First-principles data

AgAlLi2 (F-43m, no. 216) was studied in r²SCAN, where its first-neighbor distance r(Li–Ag) equals 2.72 Å, its first-neighbor distance r(Li–Al) equals 2.72 Å and its dNN(Li–Li) equals 2.72 Å.
MnO6TeZn (P-31c, no. 163) was studied in r2SCAN+U, where its Te 5p orbital occupancy per atom equals 1.2, its VBM-referenced center of mass of the occupied Te 5p partial DOS equals -5.47 eV, its O 2p orbital occupancy per atom equals 5.0 and its VBM-referenced center of mass of the occupied O 2p partial DOS equals -2.73 eV.
Within r²SCAN, FePdZr4 (P4/mcc, no. 124) is found to have a Zr 4d orbital occupancy per atom of 3.1, a centre of gravity of the occupied Zr 4d states with respect to the Fermi energy of -1.46 eV, a Fe 3d orbital occupancy per atom of 6.8, a centre of gravity of the occupied Fe 3d states with respect to the Fermi energy of -2.27 eV, a Pd 4d orbital occupancy per atom of 9.2 and a centre of gravity of the occupied Pd 4d states with respect to the Fermi energy of -3.89 eV.
Within r2SCAN+U shifted to the HSE06 gap, Ba2MgMo4O28P8 (P1, no. 1) is found to have a RI at 589 nm (47° from the c axis) of 1.76, a 589 nm refractive index along an indicatrix axis inclined at 39° to b of 1.78 and a principal refractive index at 589 nm (38° from a) of 1.81.
Within HSE06, Sc4Bi2AsP (P2/m) is found to have a calculated energy gap of 0.00 eV.
NaBa3US6 (R-3c) was studied in r2SCAN+rVV10, where its average net Bader charge per Na atom equals 0.86 e, its average net Bader charge per Ba atom equals 1.50 e, its average net Bader charge per U atom equals 2.13 e and its average net Bader charge per S atom equals -1.25 e.
Within r²SCAN, Sr2Mg4Au3In (P-4m2) is found to have a calculated energy gap of 0.00 eV.
Within r2SCAN+rVV10, Br8CeRb2Sr (P2/m, no. 10) is found to have an average net Bader charge per Rb atom of 0.86 e, an average net Bader charge per Sr atom of 1.60 e, an average net Bader charge per Ce atom of 2.06 e and an average net Bader charge per Br atom of -0.67 e.
C15H14F3N3O3 (P-1, no. 2) was studied in r2SCAN+rVV10, where its first-neighbor distance r(C–H) equals 1.08 Å, its dNN(C–C) equals 1.21 Å, its first-neighbor distance r(C–O) equals 1.21 Å, its first-neighbor distance r(C–N) equals 1.33 Å and its first-neighbor distance r(C–F) equals 1.34 Å.
AuAlSe2 (P42/m) was studied in r2SCAN + spin-orbit coupling, where its r²SCAN energy gap with spin-orbit interaction equals 2.79 eV.
Within r2SCAN+rVV10, K3Ag3CdBr8 (R-3m) is found to have a mean atomic volume of 29.9 Å³ per atom.
CaIrZn2 (Cmcm) was studied in r²SCAN, where its Ca 3d PDOS at EF (states/eV/Ca atom) equals 0.35, its Ir 5d PDOS at EF (states/eV/Ir atom) equals 0.51 and its Zn 3d PDOS at EF (states/eV/Zn atom) equals 0.012.
Ag2Au5Zn (I4/mmm, no. 139) was studied in r²SCAN, where its plasma energy ħω_p equals 7.69 eV, its vF,rms equals 11.6 ×10⁵ m/s, its interconnect figure of merit ρλ equals 10.1 ×10⁻¹⁶ Ω m², its lowest plasma frequency ωp equals 7.68 eV, its maximum plasma energy ħω_p equals 7.69 eV and its ρ0λ along the best axis equals 9.95 ×10⁻¹⁶ Ω m².
Na2HfSnSe4 (P2/m) was studied in HSE06, where its calculated energy gap equals 0.33 eV.
AcBa2O5Tl (Cmc21, no. 36) was studied in r²SCAN, where its conduction-band density-of-states effective mass equals 0.53 mₑ, its conduction-band effective DOS at 300 K equals 9.7e+18 cm⁻³, its ΔE to next CB equals 0.43 eV, its mh* equals 3.0 mₑ, its DOS effective mass m*_DOS (holes) equals 7.9 mₑ and its valence band effective density of states Nv at 300 K equals 5.6e+20 cm⁻³.
IrPd2Se6 (C2/m, no. 12) was studied in r2SCAN+rVV10, where its ε′(633 nm) equals -4.4 and its imaginary permittivity ε″ at 633 nm equals 22.
Ca2NiGa3 (P63/mmc) was studied in r²SCAN, where its imaginary part of the interband dielectric function at 3 eV equals 16 and its imaginary part of the interband dielectric function at 5 eV equals 7.0.
ZrPtCu (I4mm) was studied in r²SCAN, where its DOS at EF equals 0.38 per eV per atom.
Within r2SCAN+rVV10, Ba2Cu2ThTe5 (C2/m) is found to have a mean atomic volume of 31.6 Å³ per atom.
Within r2SCAN+U, Ag3As2FeO8 (C2/m, no. 12) is found to have a magnetic moment of 0.00 Bohr magnetons per atom.
Pd15Cu4Ag (P4/mmm) was studied in r²SCAN, where its average Bader volume per Pd atom equals 15.2 Å^3, its average Bader volume per Cu atom equals 11.1 Å^3 and its average Bader volume per Ag atom equals 14.7 Å^3.
As2Pb3Se6 (P-3, no. 147) was studied in r2SCAN+rVV10, where its heat of formation equals -0.38 eV/atom.
Al2Mo3V3 (R32, no. 155) was studied in r²SCAN, where its volume-specific absorption cross-section σ_abs/V of a small sphere in H₂O (400–700 nm) equals 9.2 μm²/μm³ and its volume-specific absorption cross-section σ_abs/V of a small sphere in H₂O (700–1350 nm) equals 3.5 μm²/μm³.
Within r²SCAN, GaPd4Sn3Sr2 (P-4m2, no. 115) is found to have a CIE 1976 lightness of 86, a CIE a* of -3, a CIELAB b* (+ yellow, − blue) of 19 and a CIELAB chroma of 19.